crystal, space group, method, formation energy [eV per atom]
CrV2O5, Cc, r2SCAN+U, -2.4